Simulation summary

Compound, Symmetry, System, Method, Remark, Hole conductivity effective mass (directional harmonic mean) [m_e]
AlB3N4, Imm2, at 4.5 GPa, DFT-r2SCAN, doubtful, 1.089